{"formula": "tetragonal AuAgIn", "sg": "I4mm", "xc": "AM05", "N(E) within ~0.4 eV of E_F [states/eV per atom]": 0.325}
{"formula": "tetragonal Ti3MoGa2", "sg": "P4/mmm", "case": "Al(Ga) center, 1/8 substitution", "xc": "r²SCAN", "a [Å]": 3.220, "unit-cell parameter c [Å]": 9.127, "mean dopant–neighbour distance over the 14 closest atoms [Å]": 2.942, "atomic volume change ΔΩ/Ω_0 [%]": 0.260}